DFT results

When Ba5Ga2Sn5 (C2/m) is calculated with r²SCAN, the volume per atom is 36.2 Å3/atom.

We ran r²SCAN on BiScMoO6 (P-31c) and found that its volume per atom is 13.2 Å3/atom.

We ran r²SCAN on monoclinic MgTi4S8 (#12) and found that its volume per atom is 19.3 Å3/atom.

We ran r²SCAN on tetragonal Sr2AuAl7 (#115) and found that its volume per atom is 21.7 Å3/atom.